Computed values

At the HSE06 ΔSCF on r2SCAN+rVV10 geometries level, a surface Zr atom (bonded to 6 O, and to F of the adsorbate; 1.3 Å below the adsorbate-free surface's top heavy atom; one of 2 alike) beside intact adsorbed BF3 on clean (-111) face of ZrO2 in the monoclinic phase (adsorbed at an areal density of 0.75/nm²) (remark: its lab check passed, but had no case like this; less sure for a transition metal in a compound) shows a ΔE_B(Zr 3d5/2) relative to the substrate line of 0.23 eV.